Computed values

When Y2TaN3O in Immm, orthorhombic (at 10 GPa) is calculated with r²SCAN+D3(BJ), the cell volume per atom is 12.9 A^3/atom.